With binary-encounter-Bethe (BEB) theory on G0W0 levels//ωB97X-D3(BJ), we obtain for gaseous NH3 (name: ammonia) (remark: this method missed its lab check) a peak total electron-impact ionisation cross-section of 3.20 Å².
Calculations on gaseous C3H6 (name: propene) with binary-encounter-Bethe (BEB) theory on G0W0 levels//ωB97X-D3(BJ) (remark: this method missed its lab check) yield a peak total electron-impact ionisation cross-section of 8.34 Å².
Calculations on gaseous LuBr (name: lutetium monobromide) with binary-encounter-Bethe (BEB) theory on G0W0 levels//ωB97X-D3(BJ) (remark: not checked against measurements) yield a peak total electron-impact ionisation cross-section of 9.98 Å² and an energy of the electron-impact ionisation cross-section maximum of 58 eV.
Calculations on gaseous AlEtCl2 (name: dichloro(ethyl)aluminium) with binary-encounter-Bethe (BEB) theory on G0W0 levels//ωB97X-D3(BJ) (remark: this method missed its lab check) yield a peak total electron-impact ionisation cross-section of 15.5 Å².
Calculations on gaseous NHF2 (name: difluoroamine) with binary-encounter-Bethe (BEB) theory on Hartree-Fock orbitals with an ωB97M-V threshold (remark: this method missed its lab check) yield a peak total electron-impact ionisation cross-section of 4.02 Å².
Calculations on gaseous GaMe2(OH2) (name: aquadimethylgallium) with binary-encounter-Bethe (BEB) theory on Hartree-Fock orbitals with an ωB97M-V threshold (remark: this method missed its lab check) yield a peak total electron-impact ionisation cross-section of 12.0 Å².
With binary-encounter-Bethe (BEB) theory on Hartree-Fock orbitals with an ωB97M-V threshold, we obtain for gaseous SiI2 (name: diiodosilylene) (remark: this method missed its lab check) a peak total electron-impact ionisation cross-section of 14.1 Å².
With binary-encounter-Bethe (BEB) theory on Hartree-Fock orbitals with an ωB97M-V threshold, we obtain for gaseous GeMe2(NH2)2 (name: diaminodimethylgermane) (remark: this method missed its lab check) a peak total electron-impact ionisation cross-section of 14.2 Å².
Calculations on gaseous SiCpF2 (name: (cyclopentadienyl)difluorosilicon) with binary-encounter-Bethe (BEB) theory on G0W0 levels//ωB97X-D3(BJ) (remark: this method missed its lab check) yield a peak total electron-impact ionisation cross-section of 16.5 Å².
With binary-encounter-Bethe (BEB) theory on G0W0 levels//ωB97X-D3(BJ), we obtain for gaseous W(C6H6)(CO)2 (name: (benzene)dicarbonyltungsten) (remark: not checked against measurements) a peak total electron-impact ionisation cross-section of 27.9 Å² and an energy of the electron-impact ionisation cross-section maximum of 72 eV.
With binary-encounter-Bethe (BEB) theory on Hartree-Fock orbitals with an ωB97M-V threshold, we obtain for gaseous SbH2(NHtBu) (name: (tert-butylamido)dihydridoantimony) (remark: this method missed its lab check) a peak total electron-impact ionisation cross-section of 18.3 Å².
Calculations on gaseous Hf(MeCp)2Me(OMe) (name: methoxo(methyl)bis(methylcyclopentadienyl)hafnium) with binary-encounter-Bethe (BEB) theory on G0W0 levels//ωB97X-D3(BJ) (remark: not checked against measurements) yield a peak total electron-impact ionisation cross-section of 43.8 Å² and an energy of the electron-impact ionisation cross-section maximum of 72 eV.